DFT results

Compound; Space group; Case; Theory; Remark; Result
H-terminated Si(100)-(2×1) (one H per dimer atom); -; band of the antisymmetric C-H stretch of CH3 bonded to C (2 modes per cell) at the reacting site after the step Si-H* + Si(nPr)(OMe)3 → Si-Si(nPr)(OMe)2* + MeOH, 1.2 nm² supercell; r2SCAN+rVV10; the product may have lower forms; "harmonic wavenumber (intensity-weighted mean) 3086 cm-1; anharmonic wavenumber (Morse estimate) 2956 cm-1; harmonic wavenumber with D in place of H 2285 cm-1"
alpha-quartz SiO₂; P3₂21; pair made of tin at the silicon position and interstitial oxygen, charge 0, C1 symmetry, local vibrational mode: the only one, in a phonon gap; RPBE at r2SCAN's lattice; its lab check passed, but had no case like this; harmonic wavenumber 886 cm-1